DFT results

oxygen atom at a regular site near the amorphous HfO<sub>2</sub>/amorphous InGaZn<sub>4</sub>O<sub>7</sub> interface, 5.5 Å into the amorphous HfO2 from interface 2, total charge +1, reaction: among the atoms of O-H, a step that breaks O-H, O-Hf, Hf-H and Hf-O and forms Ga-O, O-Hf, O-Hf, Hf-O, Hf-O, Hf-O and O-H by r2SCAN (remark: one path at one site in one model; a more direct path may be much lower; only H's modes are counted, with one too many at the saddle; not checked against measurements) -> change in forward barrier height due to zero-point energy, for hydrogen 0.001 eV, change in forward barrier height due to zero-point energy, deuterated 0.001 eV, zero-point energy correction to the reverse barrier for hydrogen 0.004 eV, ΔZPE of the reverse barrier with deuterium 0.003 eV, zero-point vibrational energy (ZPVE) correction to the energy of reaction, with H -0.002 eV, ΔZPE of reaction for D -0.002 eV